DFT results

Q: What does r²SCAN give for CaVSe3 in Pnma?
A: The DOS near E$_F$ (about ±0.4 eV) is 0.487 states/eV per atom, the spin polarisation near the Fermi level is 80.51 % and the max. atomic spin moment m$_s$ is 1.618 μ_B.

Task: estimate the HSE12 result for C$_2$Mn$_6$O in Cmmm.
Answer: DOS near E$_F$ (about ±0.4 eV) 0.220 states/eV per atom, spin polarisation near the Fermi level -14.42 % and max. atomic spin moment m$_s$ 3.767 μ_B

Q: What does r²SCAN give for GaIrRhSc$_3$ in I4/mmm (same cell size and shape as Sc$_3$IrRhSn)?
A: The DOS near E$_F$ (about ±0.4 eV) is 0.448 states/eV per atom.

Task: estimate the vdW-DF-cx result for Ge$_3$MoZr$_4$ in I4/mcm.
Answer: DOS near E$_F$ (about ±0.4 eV) 0.626 states/eV per atom

Task: estimate the AM05 result for BaCrO$_8$V$_2$ in P$\bar{3}$m1.
Answer: DOS near E$_F$ (about ±0.4 eV) 0.273 states/eV per atom, spin polarisation near the Fermi level 99.88 % and max. atomic spin moment m$_s$ 1.780 μ_B

Q: What does LDA give for AsBaMoO$_6$ in P$\bar{3}$1c?
A: The DOS near E$_F$ (about ±0.4 eV) is 0.226 states/eV per atom and the max. atomic spin moment m$_s$ is 0.000 μ_B.

Task: estimate the PBEsol result for CCrN$_2$Ti$_2$ in Fmm2.
Answer: DOS near E$_F$ (about ±0.4 eV) 0.347 states/eV per atom and max. atomic spin moment m$_s$ 1.860 μ_B

Q: What does PBEsol give for B$_2$Fe$_5$Si in I4/mcm (uniaxial strain ε = +1.6% along [100])?
A: The DOS near E$_F$ (about ±0.4 eV) is 0.931 states/eV per atom, the spin polarisation near the Fermi level is -41.08 %, the max. atomic spin moment m$_s$ is 1.865 μ_B, the strain energy is 1.860 meV/atom and the uniaxial stress (tension positive) is 3.755 GPa.

Q: What does HSE06 give for BiC$_2$Pb$_3$Y$_8$ in Amm2 (-0.8% (001) biaxial strain)?
A: The DOS near E$_F$ (about ±0.4 eV) is 0.400 states/eV per atom.

Task: estimate the PBEsol result for Ag$_2$InSbSe$_4$ in Cmme.
Answer: DOS near E$_F$ (about ±0.4 eV) 0.276 states/eV per atom and energy per atom referenced to the I$\bar{4}$m2 atomic arrangement 1.838 meV/atom

Task: estimate the PBEsol result for C$_4$Ge$_2$Pb$_3$Sn$_3$ in P3m1 (at a pressure of 1 GPa).
Answer: DOS near E$_F$ (about ±0.4 eV) 0.230 states/eV per atom

Task: estimate the HSE06 result for Ag$_2$Al$_7$Ca$_2$La in R$\bar{3}$m.
Answer: DOS near E$_F$ (about ±0.4 eV) 0.310 states/eV per atom

Q: What does LAK give for MoTe$_8$TiW$_2$ in P3m1?
A: The DOS near E$_F$ (about ±0.4 eV) is 0.225 states/eV per atom.

Q: What does vdW-DF-cx give for Ge$_4$Ir in P3$_1$21 (uniaxial strain ε = -1% along [11$\bar{2}$0])?
A: The DOS near E$_F$ (about ±0.4 eV) is 0.234 states/eV per atom.

Q: What does r2SCAN+D3(BJ) give for Pt$_3$S$_3$SeTe$_4$Ti in Cm ((100) plane strained biaxially by +2.4%, remaining dimensions unchanged)?
A: The DOS near E$_F$ (about ±0.4 eV) is 0.274 states/eV per atom, the strain energy is 13.08 meV/atom and the mean in-plane normal stress in the tension-positive convention is 3.725 GPa.

Task: estimate the AM05 result for Nb10Pb7 in P-31m.
Answer: DOS near E$_F$ (about ±0.4 eV) 0.662 states/eV per atom

Task: estimate the HSE06+D3(BJ) result for Se$_5$Ta in Cmcm (+0.5% (100) biaxial strain).
Answer: DOS near E$_F$ (about ±0.4 eV) 0.249 states/eV per atom, strain energy 0.283 meV/atom and mean in-plane normal stress in the tension-positive convention 0.371 GPa

Q: What does PBEsol give for Mn$_3$Pt$_7$ in C2/m (non-spin-polarized)?
A: The DOS near E$_F$ (about ±0.4 eV) is 1.613 states/eV per atom and the ΔE vs. FM start is 813.7 meV per Mn atom.

Task: estimate the r²SCAN result for Al$_2$Co$_3$Si in P4/mmm (magnetic moments reversed on every other (100) plane).
Answer: DOS near E$_F$ (about ±0.4 eV) 0.325 states/eV per atom, max. atomic spin moment m$_s$ 0.754 μ_B and ΔE vs. the FM-initialized calculation 12.07 meV per Co atom

Task: estimate the GAM result for Ag$_{12}$Al$_5$Zn in P$\bar{6}$2m.
Answer: DOS near E$_F$ (about ±0.4 eV) 0.225 states/eV per atom

Task: estimate the PBEsol result for ordered Hf$_{0.625}$Zr$_{0.375}$N in P2/m ((001) plane strained biaxially by -2.25%, remaining dimensions unchanged).
Answer: DOS near E$_F$ (about ±0.4 eV) 0.269 states/eV per atom, strain energy 25.54 meV/atom and mean in-plane normal stress in the tension-positive convention -16.33 GPa

Task: estimate the N12 result for MgCu2O3 in Pmmn.
Answer: DOS near E$_F$ (about ±0.4 eV) 0.380 states/eV per atom

Task: estimate the EV93 result for ordered ZrSe$_{1.2}$Te$_{0.8}$ in P$\bar{3}$m1.
Answer: DOS near E$_F$ (about ±0.4 eV) 0.258 states/eV per atom

Task: estimate the HSE06 result for Nb$_7$Ni in R$\bar{3}$m.
Answer: DOS near E$_F$ (about ±0.4 eV) 0.769 states/eV per atom